compound; space group; case; functional; remark; result
Ge₅SnTe₆; Pm; neutral tellurium vacancy (VTe) (site 1 of 4), 24 atoms per supercell, pure elements as reference; GGA-PBEsol; -; defect formation enthalpy ΔHf 1.70 eV
BiCaCu(101̄0); P6̄2m; slab thickness = 6.2 Å; r²SCAN; doubtful; average DOS within approximately ±0.2 eV of the Fermi level 0.038 states/eV per atom
CsKCl2F2; I4mm; Ba substituting for Cs, 1 in 5; BEEF-vdW; doubtful: it includes the strain energy of another functional's geometry; ΔE_sub -3.69 eV
Au₃S₃SeTa; R3m; -; WC; doubtful: it includes the strain energy of another functional's geometry; enthalpy of formation -0.33 eV atom⁻¹
FK₂N₂(010); C2/m; slab thickness = 5.7 Å; r²SCAN; -; average DOS within approximately ±0.2 eV of the Fermi level 0.492 states/eV per atom
Fe₃MnNb₄; Im3̄m; -; BLYP; doubtful: it includes the strain energy of another functional's geometry; ΔE_mix vs. Pm3̄m NbMn and Pm3̄m NbFe 6.317 meV/atom
C₂CsCu; P4₂/mmc; phosphorus incorporated on the carbon sublattice (PC), 1 out of 16; HSE; -; "computed widest band gap in the vicinity of the Fermi level 1.755 eV; computed energy of the lowest unoccupied state relative to the highest occupied state 0.851 eV; net spin magnetisation per cell 1 Bohr magnetons; maximum local spin moment 0.270 Bohr magnetons"
BaSSe₂(100); P4̄2₁m; slab thickness = 7.1 Å; r²SCAN; -; computed smallest direct gap 1.593 eV
Ba₂N₃Nb; C2/c; neutral niobium vacancy (VNb), periodic cell with 24 atoms; HSE; -; "computed widest band gap in the vicinity of the Fermi level 1.092 eV; computed energy of the lowest unoccupied state relative to the highest occupied state 0.670 eV; net spin magnetisation per cell 5 Bohr magnetons; maximum local spin moment 1.634 Bohr magnetons"
MoTa₂; I4/mmm; neutral tantalum-on-molybdenum antisite (TaMo), Ta-rich limit, 27-atom supercell; r²SCAN+SOC; -; defect formation enthalpy ΔHf 0.22 eV
Ge₂N₈Si₃Zr; Cc; neutral silicon-on-germanium antisite (SiGe) (site 2 of 2), 28 atoms per supercell, pure elements as reference; DFT-LDA; doubtful: it includes the strain energy of another functional's geometry; defect formation enthalpy ΔHf -2.73 eV
Br₂CaClIn; Cmcm; -; HSE; -; enthalpy of formation -1.76 eV atom⁻¹